DFT results

| Compound | Space group | Method | Re(ε) at 633 nm | Imaginary part of the relative permittivity at 633 nm |
|---|---|---|---|---|
| SrCu2Au3 | P6/mmm | r2SCAN meta-GGA | -9.1 | 7.6 |